Computed values

Interstitial phosphorus in wurtzite BeO was studied in DD-RSH-CAM (remark: the guest may have taken a host atom's site; this charge state isn't settled), where its closest phosphorus–oxygen distance, charge state +3 equals 1.59 Å and its closest phosphorus–beryllium distance, charge state -3 equals 1.90 Å.
Within r2SCAN, a phosphorus-for-oxygen substitution in HfSiO4 (I4_1/amd, no. 141) is found to have a closest phosphorus–oxygen distance, charge state +5 of 1.54 Å, a displacement of P from the lattice site in charge state +5 of 1.38 Å, a closest phosphorus–oxygen distance, charge state +3 of 1.67 Å, a displacement of P from the lattice site in charge state +3 of 1.25 Å, a closest phosphorus–oxygen distance, charge state +1 of 1.76 Å and a displacement of P from the lattice site in charge state +1 of 0.70 Å.
A phosphorus-for-zinc substitution in inverse spinel Zn2SnO4 (P4_122, no. 91) (at the 4c position, 4 × O at ⟨d⟩ = 1.99 Å) was studied in r2SCAN, where its closest phosphorus–oxygen distance, charge state +3 equals 1.55 Å and its displacement of P from the lattice site in charge state +3 equals 0.03 Å.
Within HSE06, interstitial phosphorus in alpha-Ga2O3 (R-3c, no. 167) is found to have a closest phosphorus–oxygen distance, charge state +5 of 1.71 Å, a closest phosphorus–oxygen distance, charge state +3 of 1.59 Å and a closest phosphorus–oxygen distance, charge state +1 of 1.75 Å.
Within HSE06, a phosphorus-for-fluorine substitution in trigonal YOF is found to have a closest phosphorus–oxygen distance, charge state +6 of 1.53 Å, a displacement of P from the lattice site in charge state +6 of 1.76 Å, a closest phosphorus–oxygen distance, charge state +4 of 1.60 Å, a displacement of P from the lattice site in charge state +4 of 0.49 Å, a closest phosphorus–oxygen distance, charge state +2 of 1.68 Å and a displacement of P from the lattice site in charge state +2 of 0.44 Å.
Interstitial P in ZrO2 (Pca21) was studied in DD-RSH-CAM (remark: this charge state isn't settled), where its closest phosphorus–oxygen distance, charge state +5 equals 1.67 Å, its closest phosphorus–oxygen distance, charge state +3 equals 1.56 Å and its closest phosphorus–oxygen distance, charge state +1 equals 1.63 Å.
P on O's site in α-quartz GeO2 (P3121) was studied in r2SCAN, where its closest phosphorus–oxygen distance, charge state +5 equals 1.55 Å, its displacement of P from the lattice site in charge state +5 equals 1.21 Å, its closest phosphorus–oxygen distance, charge state +4 equals 1.53 Å, its displacement of P from the lattice site in charge state +4 equals 2.14 Å, its closest phosphorus–oxygen distance, charge state +3 equals 1.55 Å and its displacement of P from the lattice site in charge state +3 equals 0.84 Å.
P on O's site in tetragonal BaTiO3 (P4mm) (on the 1b site with 2 Ti neighbours at a mean 2.05 Å) was studied in r2SCAN (remark: the perfect host is probably unstable at 0 K), where its closest phosphorus–oxygen distance, charge state +5 equals 1.54 Å, its displacement of P from the lattice site in charge state +5 equals 1.54 Å, its closest phosphorus–oxygen distance, charge state +3 equals 1.63 Å, its displacement of P from the lattice site in charge state +3 equals 1.16 Å, its closest phosphorus–titanium distance, charge state -1 equals 2.19 Å and its displacement of P from the lattice site in charge state -1 equals 0.07 Å.
Within r2SCAN, P on O's site in cubic Sc2O3 (Ia-3) is found to have a closest phosphorus–oxygen distance, charge state +5 of 1.59 Å, a displacement of P from the lattice site in charge state +5 of 2.16 Å, a closest phosphorus–oxygen distance, charge state +3 of 1.66 Å, a displacement of P from the lattice site in charge state +3 of 1.80 Å, a closest phosphorus–oxygen distance, charge state +1 of 1.75 Å and a displacement of P from the lattice site in charge state +1 of 0.89 Å.
Interstitial P in YAG (Y3Al5O12) (Ia-3d) was studied in HSE06, where its closest phosphorus–oxygen distance, charge state +5 equals 1.53 Å, its closest phosphorus–oxygen distance, charge state +3 equals 1.58 Å, its closest phosphorus–oxygen distance, charge state +1 equals 1.62 Å and its closest phosphorus–oxygen distance, charge state -1 equals 1.82 Å.
Within r2SCAN, a phosphorus-for-oxygen substitution in B-Ta2O5 (C2/c, no. 15) (8f Wyckoff site, 2 Ta neighbours, mean distance 1.92 Å) is found to have a closest phosphorus–oxygen distance, charge state +7 of 1.54 Å, a displacement of P from the lattice site in charge state +7 of 1.86 Å, a closest phosphorus–oxygen distance, charge state +5 of 1.55 Å, a displacement of P from the lattice site in charge state +5 of 1.53 Å, a closest phosphorus–oxygen distance, charge state +3 of 1.61 Å and a displacement of P from the lattice site in charge state +3 of 1.41 Å.
A phosphorus-for-tin substitution in rutile SnO2 was studied in HSE06, where its closest phosphorus–oxygen distance, charge state +1 equals 1.77 Å and its displacement of P from the lattice site in charge state +1 equals 0.00 Å.
P on Zr's site in HfZrO4 (P21) (an ordered alloy) was studied in DD-RSH-CAM, where its closest phosphorus–oxygen distance, charge state +1 equals 1.54 Å, its displacement of P from the lattice site in charge state +1 equals 0.26 Å, its closest phosphorus–oxygen distance, charge state -1 equals 1.63 Å and its displacement of P from the lattice site in charge state -1 equals 0.62 Å.
P on O's site in alpha-Al2O3 (R-3c) was studied in DD-RSH-CAM, where its closest phosphorus–oxygen distance, charge state +7 equals 1.50 Å, its displacement of P from the lattice site in charge state +7 equals 2.18 Å, its closest phosphorus–oxygen distance, charge state +5 equals 1.51 Å, its displacement of P from the lattice site in charge state +5 equals 1.33 Å, its closest phosphorus–oxygen distance, charge state +4 equals 1.58 Å and its displacement of P from the lattice site in charge state +4 equals 1.31 Å.
Within DD-RSH-CAM, interstitial phosphorus in cubic SrTiO3 (remark: this charge state isn't settled) is found to have a closest phosphorus–oxygen distance, charge state +5 of 1.51 Å, a closest phosphorus–oxygen distance, charge state +3 of 1.60 Å and a closest phosphorus–oxygen distance, charge state -1 of 1.66 Å.
P on O's site in HfO2 (Pca21) (on the 4a site with 3 Hf + 1 O neighbours at a mean 2.21 Å) was studied in r2SCAN, where its closest phosphorus–oxygen distance, charge state +7 equals 1.67 Å, its displacement of P from the lattice site in charge state +7 equals 1.72 Å, its closest phosphorus–oxygen distance, charge state +3 equals 1.65 Å, its displacement of P from the lattice site in charge state +3 equals 1.14 Å, its closest phosphorus–oxygen distance, charge state +1 equals 1.75 Å and its displacement of P from the lattice site in charge state +1 equals 0.68 Å.
A phosphorus-for-oxygen substitution in MgO (Fm-3m, no. 225) was studied in DD-RSH-CAM, where its closest phosphorus–oxygen distance, charge state +5 equals 1.56 Å, its displacement of P from the lattice site in charge state +5 equals 1.66 Å, its closest phosphorus–oxygen distance, charge state +3 equals 1.66 Å, its displacement of P from the lattice site in charge state +3 equals 1.57 Å, its closest phosphorus–magnesium distance, charge state 0 equals 2.31 Å and its displacement of P from the lattice site in charge state 0 equals 0.00 Å.
Within DD-RSH-CAM, a phosphorus-for-oxygen substitution in B-Nb2O5 (4e position, CN = 2 (Nb), average neighbour distance 1.93 Å) (remark: this charge state isn't settled) is found to have a closest phosphorus–oxygen distance, charge state +7 of 1.51 Å, a displacement of P from the lattice site in charge state +7 of 2.12 Å, a closest phosphorus–oxygen distance, charge state +4 of 1.58 Å, a displacement of P from the lattice site in charge state +4 of 2.07 Å, a closest phosphorus–niobium distance, charge state -1 of 2.31 Å and a displacement of P from the lattice site in charge state -1 of 0.70 Å.
A phosphorus-for-silicon substitution in zircon (ZrSiO4) was studied in HSE06, where its closest phosphorus–oxygen distance, charge state +1 equals 1.53 Å, its displacement of P from the lattice site in charge state +1 equals 0.00 Å, its closest phosphorus–oxygen distance, charge state -1 equals 1.56 Å, its displacement of P from the lattice site in charge state -1 equals 1.11 Å, its closest phosphorus–oxygen distance, charge state -2 equals 1.56 Å and its displacement of P from the lattice site in charge state -2 equals 1.13 Å.
Within HSE06, interstitial phosphorus in α-NbO2 (remark: this charge state isn't settled) is found to have a closest phosphorus–oxygen distance, charge state +1 of 1.66 Å, a closest phosphorus–oxygen distance, charge state -1 of 1.74 Å and a closest phosphorus–oxygen distance, charge state -3 of 2.32 Å.
Within r2SCAN, interstitial phosphorus in ZnInGaO4 (R3m, no. 160) (remark: this charge state isn't settled) is found to have a closest phosphorus–oxygen distance, charge state +5 of 1.52 Å and a closest phosphorus–oxygen distance, charge state +3 of 1.64 Å.